We ran r2SCAN+rVV10 on RbNbSe2 [R3m] and found that its atomic volume is 23.7 Å^3/atom.
We ran r2SCAN+rVV10 on Rb2Sr2Ca5 [P4/nmm] and found that its atomic volume is 57.1 Å^3/atom.
When MgTaN2 [I41/amd] is calculated with r2SCAN, the atomic volume is 10.2 Å^3/atom.
We ran r2SCAN on FePt2Zn [P4/mmm] and found that its atomic volume is 14.0 Å^3/atom.
We ran r2SCAN+rVV10 on Ge4Se7F2 [C2] and found that its atomic volume is 25.3 Å^3/atom.
When TlIn2(BO3)3 [P-3c1] is calculated with r2SCAN+rVV10, the atomic volume is 10.7 Å^3/atom.
When Li8Mg3Zn3S10 [Pmm2] is calculated with r2SCAN, the atomic volume is 18.1 Å^3/atom.
We ran r2SCAN on ScTi2GeN2 [R-3m] and found that its atomic volume is 12.3 Å^3/atom.
When Hf2TiO6 [P21/c] is calculated with r2SCAN, the atomic volume is 11.4 Å^3/atom.
We ran r2SCAN on Tb4Ga13 [Im-3m] and found that its atomic volume is 19.2 Å^3/atom.
When Ag3NiF6 [P21/c] is calculated with r2SCAN+U, the atomic volume is 13.4 Å^3/atom.
When Ca2AcPI4 [P3m1] is calculated with HSEsol, the atomic volume is 38.4 Å^3/atom.
When K12SiTe3F10 [Pmmm] is calculated with HSE06, the atomic volume is 24.0 Å^3/atom.
When NaMg3Pt2Ga2 [P3m1] is calculated with PBEsol, the atomic volume is 18.2 Å^3/atom.
When Y2MgZrO6 [P21/c] is calculated with r2SCANh, the atomic volume is 12.1 Å^3/atom.
When Sn2GeO6 [P321] is calculated with HSE06, the atomic volume is 10.9 Å^3/atom.